Calculated properties

## amorphous InGaZnO_x (In/Ga/Zn molar ratio 4/1/1), interstitial H (charge 0; as H on metal; nearest metals In at 2.2 Å, In at 2.6 Å, Ga at 2.6 Å, In at 2.7 Å and In at 3.0 Å)
HSE06 hybrid DFT results
remark: not checked against measurements; a learned potential made the glass; the structure isn't a minimum in HSE06
E(q) − ½[E(q−1) + E(q+1)], positive when this form is never stable, hydride only at -1: 2.09 eV

## HfZrO4 [Pc], Fe on Hf's site, net spin 4 μB at charge +2 and 5 μB at charge +1, in a metastable form at charge +2
DD-r2SCAN results
remark: the same atoms are lower as another defect; may be a broken-symmetry spin state; the spin is unsure; such values missed their lab check
effective mode energy in charge state +2, one-dimensional +2/+1 configuration coordinate: 27 meV
Franck–Condon shift dFC in charge state +1, from the geometry of charge state +2: 1.31 eV
SHR in charge state +1, from the geometry of charge state +2: 38
effective mode energy in charge state +1, one-dimensional +2/+1 configuration coordinate: 29 meV
emission FWHM at 0 K for electron capture in charge state +2: 0.54 eV

## the reaction Ni(acac)2(g) + 1/2 (CH3)3CNH2(g) → Ni(s) + 2 Hacac(g) + 3/4 C2H4(g) + 1/2 HCN(g), Hacac: acetylacetone (enol), acac: acetylacetonate
RPBE//rev-vdW-DF2 results
remark: this method missed its lab check, putting depositions too far uphill
ΔEel for the reaction: 1.13 eV
ΔG_rxn (200 °C, each gas at 1 bar): -0.53 eV
ΔG_rxn (300 °C, each gas at 1 bar): -0.84 eV
ΔG_rxn (400 °C, each gas at 1 bar): -1.13 eV

## (0001)-oriented β-Si₃N₄ with 6.0 NH₂ and 6.0 NH surface species per nm², band of the symmetric C-H stretch of CH3 bonded to N (2 modes per cell) at the reacting site after the step N-Hf(NH2)(NMe2)2* + NH3 → N-Hf(NH2)2(NMe2)* + HNMe2 (earlier: Hf(NMe2)4 binds at N-H and loses NMe2 as HNMe2, then NH3 replaces the grafted group's NMe2 with NH2, releasing HNMe2), 1.5 nm² cell
DFT (PBEsol) results
remark: not checked against measurements; another conformer than in r2SCAN+rVV10; the product may have lower forms; rough, from few k-points
per-cell infrared absorption intensity summed over x and y in the surface plane: 340 km/mol